Simulation summary

Q: What does WC give for ordered InP0.8As0.2 (space group I-4m2, No. 119)?
A: The electron effective mass m* is 0.03 m_e.

Q: What does PBE give for SrRh3Co3As4 (space group P-6m2, No. 187)?
A: The a is 7.210 Å and the unit-cell edge length c is 3.701 Å.

Task: estimate the PBEsol result for Zr2TiGeO8 (space group Cm, No. 8).
Answer: electron effective mass m* 1.63 m_e

Q: What does PBE give for MnZnOTe (space group P3m1, No. 156) ((0001) plane strained biaxially by +2%, remaining dimensions unchanged)?
A: The average DOS within approximately ±0.2 eV of the Fermi level is 0.057 states/eV per atom, the spin polarization near the Fermi level is 65.24 %, the maximum spin magnetic moment on a single atom is 4.452 μB, the total energy per atom referenced to zero strain is 6.009 meV per atom and the ⟨σ∥⟩ (tension positive) is 2.385 GPa.

Q: What does GLLB-SC give for Ge2SiN4 (space group R3m, No. 160)?
A: The calculated Eg is 3.73 eV.

Task: estimate the PBE result for Pd4ZnPb (space group P-6m2, No. 187).
Answer: volume per atom 16.8 A^3/atom

Q: What does SevenNet-l3i5 (machine-learned potential) give for Pb2TiSnO6 (space group P4/mmm)?
A: The volume per atom is 13.3 A^3/atom.

Task: estimate the PBEsol result for a sheet of CoBrCl.
Answer: net spin moment 1.00 Bohr magnetons per atom

Q: What does SCAN give for TiBiFe2O6 (space group R3, No. 146) (6 GPa)?
A: The average DOS within approximately ±0.2 eV of the Fermi level is 0.742 states/eV per atom, the spin polarization near the Fermi level is -25.39 % and the maximum spin magnetic moment on a single atom is 3.842 μB.

Task: estimate the PBE result for a 2D sheet of GeCl2 (germanous chloride).
Answer: ionization energy 7.17 eV

Task: estimate the HSE06@PBE result for HfGeO4 (hafnium germanate) (space group Cmmm, No. 65) (+1.5% [010] uniaxial strain).
Answer: calculated Eg 3.22 eV

Q: What does PBEsol give for Sc2InAl2N5 (space group I4/mmm, No. 139)?
A: The calculated Eg is 0.71 eV.

Q: What does GW (G0W0@PBE) give for ordered Ga0.5Al0.5N (space group P4/mmm, No. 123)?
A: The calculated Eg is 1.92 eV.

Q: What does PET-OMAD-S (machine-learned potential) give for a 2D sheet of SnO (tin(II) oxide) (under an in-plane biaxial strain of +1%)?
A: The total energy per atom referenced to zero strain is 1.755 meV per atom and the mean in-plane 2D stress (positive = tensile) is 0.761 N/m.

Task: estimate the MACE-MPA-0 (machine-learned potential) result for TaV2N3 (space group Cm, No. 8).
Answer: lowest zone-center optical phonon frequency (negative if imaginary) 136.9 cm⁻¹

Q: What does r2SCAN give for Ta3Nb3C2N4 (space group Cm, No. 8)?
A: The average DOS within approximately ±0.4 eV of the Fermi level is 0.329 states/eV per atom.